First-principles data

tetragonal Sn2Mg2Sr (No. 129), (1 0 0) facet, 4.7 Å film
functional: MS-PBEl
remark: doubtful
work function: 3.23 eV

HfTiSnS6, neutral S vacancy (site 1 of 2) in a sheet, 36-atom cell
functional: r2SCAN
ionization energy: 6.29 eV

YCu3Al2 (P6/mmm), neutral Cu-on-Al antisite, 36-atom cell, from the pure elements
functional: r²SCAN+SOC
remark: doubtful: it includes the strain energy of another functional's geometry
ΔEf: 0.72 eV

orthorhombic Al2Ga2P3As (No. 35)
functional: TASK
theoretical band-gap energy: 2.17 eV